DFT results

[MACE-MPA-0+D3(BJ) (machine-learned potential)] Lu4S5O3 in Cm: E_f = -2.31 eV per atom
[HSE12s] Ta2Nb3C2N3 in P3m1: DOS near EF (about ±0.4 eV) = 0.369 states/eV per atom
[BEEF-vdW] Fe3Co2Pt4 in C2/m, (001) surface, 15.0 Å film: DOS near EF (about ±0.2 eV) = 0.765 states/eV per atom, spin polarization near the Fermi level = -46.52 %, maximum local spin moment = 3.112 μ_B
[BEEF-vdW] Sc2RhGa8 in Cmmm: DOS near EF (about ±0.4 eV) = 0.334 states/eV per atom